{"formula": "otherwise bare Si(001)-2×1 with one Ge atom in the nearest like top site that isn't bonded to the site", "case": "reaction SiH2* → SiH* + H* (decomposition of an adsorbed fragment; the group's H moves to a surface Si atom that is two bonds from its site) bridging the two atoms of one dimer (Si and Si), A = 2.36 nm² per surface cell", "xc": "r²SCAN+rVV10", "d(H–Si) at the TS (bond formed) [angstrom]": 1.66, "TS bond length of the Si–H bond that is cleaved [angstrom]": 2.05, "minimum possible magnitude of the imaginary frequency at the saddle point [cm-1]": 830}
{"formula": "Si(001)-(2×1), bare except at the reaction site", "case": "reaction AsH2* → AsH* + H* (decomposition of an adsorbed fragment; the group's H moves to a surface Si atom that is two bonds from its site, and its As atom bonds to a surface Si atom that is two bonds from its site) at the two atoms of one dimer (Si-AsH2 and Si-H), A = 2.36 nm² per surface cell", "xc": "r²SCAN+rVV10", "remark": "a bare dimer is flat rather than buckled in some state", "d(H–Si) at the TS (bond formed) [angstrom]": 1.76, "d(As–Si) at the TS (bond formed) [angstrom]": 5.40, "TS bond length of the As–H bond that is cleaved [angstrom]": 1.86, "minimum possible magnitude of the imaginary frequency at the saddle point [cm-1]": 954}
{"formula": "otherwise uncovered Si(001)-2×1 surface, one P atom buried just below the reacting site", "case": "reaction SiH2* → SiH* + H* (decomposition of an adsorbed fragment; the group's H moves to a surface Si atom that is bonded to its site) bridging neighbouring atoms of two dimers in one row (Si and Si), A = 2.36 nm² per surface cell", "xc": "r²SCAN+rVV10", "d(H–Si) at the TS (bond formed) [angstrom]": 2.28, "TS bond length of the Si–H bond that is cleaved [angstrom]": 1.55, "minimum possible magnitude of the imaginary frequency at the saddle point [cm-1]": 203}